With LAK on r²SCAN geometries, we obtain for an O atom (bonded to 1 In and 2 Ga; to 1 In, 2 Ga and 1 Zn without the defect; 2.63 Å from the defect) at interstitial H (charge -1; as H on metal; nearest metals Zn at 1.6 Å, In at 1.8 Å, In at 3.4 Å, In at 3.4 Å and Zn at 3.4 Å) in amorphous InGaZnO4 quenched at 3 K/ps (remark: such values missed their lab check; a learned potential made the glass; usually not the lowest form at this charge; includes a lasting rearrangement of the glass) a ¹⁷O C_Q of 4.11 MHz.

Calculations on an O atom (bonded to 3 In; to 4 In without the defect; 3.74 Å from the defect) at an O vacancy holding one H (charge -1; as H on metal; the missing O was bonded to 2 In and 2 Ga; nearest metals Ga at 2.0 Å, In at 2.1 Å, In at 2.2 Å, Ga at 2.2 Å and In at 3.5 Å) in a-In–Ga–Zn–O with cation ratio In:Ga:Zn = 3:2:1 with HSE06 on r²SCAN geometries (remark: such values missed their lab check; a learned potential made the glass; metals trap two of the electrons, and in HSE06 such forms are almost never as stable as charge +1) yield a ¹⁷O C_Q of 4.85 MHz.

With HSE06 on r²SCAN geometries, we obtain for an O atom (bonded to 4 Ga at 1.87 to 2.24 Å) in amorphous Ga2O3 (pristine, quenched model 2) (remark: such values missed their lab check; a learned potential made the glass) a ¹⁷O C_Q of 3.04 MHz.

With r²SCAN, we obtain for an O atom (bonded to 1 In, 1 Ga and 1 Zn; 3.22 Å from the defect) at interstitial H (charge -1; as a hydroxyl; nearest metals Ga at 2.3 Å, In at 2.7 Å, In at 2.7 Å, Zn at 3.1 Å and In at 3.2 Å) in a-In–Ga–Zn–O with cation ratio In:Ga:Zn = 3:1:2 (remark: such values missed their lab check; a learned potential made the glass; metals trap two of the electrons, and in HSE06 such forms are almost never as stable as charge +1; includes a lasting rearrangement of the glass) a ¹⁷O C_Q of 3.36 MHz and an asymmetry ηQ of the quadrupole coupling tensor of 0.62.

Calculations on an O atom (bonded to 1 In and 3 Ga at 1.86 to 2.25 Å) in a-In–Ga–Zn–O with cation ratio In:Ga:Zn = 1:2:1 (pristine, quenched model 3) with r²SCAN with semicore states (remark: such values missed their lab check; a learned potential made the glass) yield a ¹⁷O C_Q of 4.51 MHz.

With r²SCAN, we obtain for an O atom (bonded to 3 In; 2.96 Å from the defect) at interstitial H (charge +1; as a hydroxyl; nearest metals In at 2.9 Å, In at 2.9 Å, In at 2.9 Å, In at 3.1 Å and In at 3.1 Å) in amorphous In2O3 (remark: such values missed their lab check; a learned potential made the glass) a ¹⁷O C_Q of 5.86 MHz and an asymmetry ηQ of the quadrupole coupling tensor of 0.54.

With LAK on r²SCAN geometries, we obtain for an O atom (bonded to 3 In and 1 Zn; to 2 In and 1 Zn without the defect; 3.82 Å from the defect) at an O vacancy holding one H (charge -1; as H on metal; the missing O was bonded to 3 In and 1 Zn; nearest metals Zn at 1.6 Å, In at 2.1 Å, In at 2.2 Å, In at 3.6 Å and In at 3.7 Å) in amorphous In-Ga-Zn oxide (In:Ga:Zn = 4:1:1) (remark: such values missed their lab check; a learned potential made the glass; it may ionize in a larger cell; metals trap two of the electrons, and in HSE06 such forms are almost never as stable as charge +1; includes a lasting rearrangement of the glass) a ¹⁷O C_Q of -2.04 MHz.

With HSE06 on r²SCAN geometries, we obtain for an O atom (bonded to 1 In, 1 Ga and 1 Zn; 3.02 Å from the defect) at interstitial H (charge -1; as H on metal; nearest metals Zn at 1.7 Å, In at 1.9 Å, Ga at 2.9 Å, Zn at 3.4 Å and Zn at 3.5 Å) in a-In–Ga–Zn–O with cation ratio In:Ga:Zn = 1:1:2 (remark: such values missed their lab check; a learned potential made the glass; usually not the lowest form at this charge; the sign means little, as η is near 1) a ¹⁷O C_Q of 3.65 MHz.

With HSE06 on r²SCAN geometries, we obtain for an O atom (of a hydroxyl; neighbours Ga at 1.87 Å (which has 4 O), Ga at 2.22 Å (4 O), In at 2.36 Å (6 O); H at 0.987 Å; 0.99 Å from the defect) at interstitial H (charge -1; as a hydroxyl; nearest metals Ga at 2.4 Å, Ga at 2.5 Å, In at 2.7 Å, In at 2.7 Å and Ga at 2.7 Å) in amorphous indium gallium oxide with an atomic In:Ga ratio of 1:1 (remark: such values missed their lab check; a learned potential made the glass; metals trap two of the electrons, and in HSE06 such forms are almost never as stable as charge +1; includes a lasting rearrangement of the glass) a ¹⁷O C_Q of -5.01 MHz and an asymmetry ηQ of the quadrupole coupling tensor of 0.39.

With r²SCAN with semicore states, we obtain for an O atom (bonded to 1 Ga and 2 Zn at 1.80 to 1.93 Å) (the lower in coupling of 2 such) in amorphous gallium zinc oxide with an atomic Ga:Zn ratio of 1:1 (pristine, quenched model 1) (remark: such values missed their lab check; a learned potential made the glass) a ¹⁷O C_Q of 4.68 MHz.

Calculations on an O atom (bonded to 1 Ga and 3 Zn at 1.89 to 2.04 Å) in a-In–Ga–Zn–O with cation ratio In:Ga:Zn = 2:1:1 (pristine, quenched model 4) with r²SCAN (remark: such values missed their lab check; a learned potential made the glass) yield a ¹⁷O C_Q of -2.99 MHz and an asymmetry ηQ of the quadrupole coupling tensor of 0.30.

Calculations on an O atom (bonded to 3 In and 1 Zn; 2.68 Å from the defect) at interstitial H (charge -1; as a hydroxyl; nearest metals In at 2.5 Å, In at 2.8 Å, In at 2.8 Å, Ga at 2.8 Å and Zn at 2.9 Å) in a-In–Ga–Zn–O with cation ratio In:Ga:Zn = 10:1:1 with HSE06 on r²SCAN geometries (remark: such values missed their lab check; a learned potential made the glass; it may ionize in a larger cell; metals trap two of the electrons, and in HSE06 such forms are almost never as stable as charge +1; includes a lasting rearrangement of the glass) yield a ¹⁷O C_Q of 2.41 MHz.